DFT results

[r²SCAN] NiCu5 (Amm2): electrons per atom (filled shells, Ni 3d) = 9.0, band centre from the Fermi level (filled shells, Ni 3d) = -1.41 eV, electrons per atom (filled shells, Cu 3d) = 9.8, band centre from the Fermi level (filled shells, Cu 3d) = -3.00 eV
[r²SCAN] Li8SrCd4 (I4/mmm): electrons per atom (filled shells, Cd 4d) = 10, band centre from the Fermi level (filled shells, Cd 4d) = -8.99 eV
[r²SCAN] Ti2VSb (P42/mmc): electrons per atom (filled shells, Ti 3d) = 3.1, band centre from the Fermi level (filled shells, Ti 3d) = -1.42 eV, electrons per atom (filled shells, V 3d) = 4.0, band centre from the Fermi level (filled shells, V 3d) = -1.51 eV, electrons per atom (filled shells, Sb 5s) = 1.5, band centre from the Fermi level (filled shells, Sb 5s) = -10.77 eV
[r²SCAN] BaAu3Sn (P4/nmm): electrons per atom (filled shells, Sn 5p) = 3.3, band centre from the Fermi level (filled shells, Sn 5p) = -3.31 eV